When the initial uptake of bis(tert-butylimido)bis(dimethylamido)molybdenum with no inhibitor on bare Cu(111) versus amorphous SiO2 with 4.1 OH per nm² (precursor at 10 Pa) is calculated with transition-state theory on rev-vdW-DF2//r2SCAN+rVV10 (no better than guessing on published processes) (remark: this method missed its lab check on sticking probabilities; first steps on ideal surfaces, not a film's selectivity; one patch of a glass that a learned potential made; the slab has a lower form; this approach missed its lab check on selectivity; uptake on SiO2 may be too high), the log10 of the ratio of the uptake rate on Cu(111) to that on SiO<sub>2</sub> at 150 °C is -4.0.